{"compound": "(110)-oriented HfZrAg surface", "space_group": "No. 123", "system": "9.0 Å thick film", "method": "r2SCAN+SOC", "work function Φ [eV]": 3.81}
{"compound": "(010)-oriented Ti₂Nb₃N₅ surface", "space_group": "No. 12", "system": "8.6 Å thick film", "method": "HSE06 hybrid DFT", "work function Φ [eV]": 2.64}
{"compound": "(110)-oriented Sc₅Pd₄Al surface", "space_group": "No. 123", "system": "9.3 Å thick film", "method": "HSE06 hybrid DFT", "work function Φ [eV]": 3.61}
{"compound": "(100)-oriented ordered SnAs₀.₈P₀.₂ surface", "space_group": "No. 139", "system": "8.0 Å thick film", "method": "r2SCAN+SOC", "work function Φ [eV]": 4.95}
{"compound": "Ni₂SnTe₂", "space_group": "No. 194", "system": "2D form, 3-layer", "method": "rev-vdW-DF2", "work function Φ [eV]": 5.08}
{"compound": "(100)-oriented YCuBC surface", "space_group": "No. 129", "system": "7.1 Å thick film", "method": "HISS", "work function Φ [eV]": 3.24}
{"compound": "(010)-oriented Mg₃Ga₂Al surface", "space_group": "No. 72", "system": "7.1 Å thick film", "method": "TASK", "work function Φ [eV]": 2.99}
{"compound": "niobium monoxide", "system": "(110)-oriented film, thickness: approx. 10 Å", "method": "r2SCAN+rVV10", "work function Φ [eV]": 3.15}